compound & space group & method & remark & density [g/cm³] \\
\hline
Sn₂Cu₂Sm & P4/nmm & DFT (r2SCAN) & - & 8.32 \\
monoclinic C$_8$H$_{16}$CaO$_9$P$_2$ & C2/c, No. 15 & r2SCAN+rVV10 & - & 1.72 \\
orthorhombic LaY$_3$In$_2$ & Pmc2$_1$, No. 26 & DFT (r2SCAN) & - & 5.95 \\
monoclinic Ti$_5$TaC$_4$ & C2/m, No. 12 & DFT (r2SCAN) & - & 6.34 \\
orthorhombic NaGaOSe & Pmc2$_1$, No. 26 & DFT (r2SCAN) & elastically unstable & 3.90 \\
orthorhombic YRh$_2$B & Cmcm, No. 63 & DFT (r2SCAN) & elastically unstable & 8.35 \\
tetragonal Ba$_2$ZnIn$_3$Al$_4$ & P-4m2, No. 115 & DFT (r2SCAN) & - & 5.14 \\
monoclinic CaAl$_2$TiO$_6$ & C2/c, No. 15 & DFT (r2SCAN) & - & 3.17 \\
tetragonal NiPd$_5$Au$_4$ & P4/mmm, No. 123 & DFT (r2SCAN) & - & 14.7 \\
tetragonal SrLaSe$_2$F & P4/nmm, No. 129 & r2SCAN+rVV10 & elastically unstable & 5.10 \\
LaCuTeS & R-3m & r2SCAN+rVV10 & - & 5.87 \\
Mo₃RbS₃ & P6₃/m & DFT (r2SCAN) & - & 4.92 \\